Within r2SCAN meta-GGA, a 2D form of Sn4MgCd3O8 (remark: doubtful: it includes the strain energy of another functional's geometry) is found to have a mixing enthalpy ΔH_mix with respect to SnCdO2 and SnMgO2 in the same 2D structure of 1.665 meV/atom. Within r2SCAN meta-GGA, a 2D form of Sn2MgCdO4 (remark: doubtful: it includes the strain energy of another functional's geometry) is found to have a mixing enthalpy ΔH_mix with respect to SnCdO2 and SnMgO2 in the same 2D structure of 0.999 meV/atom.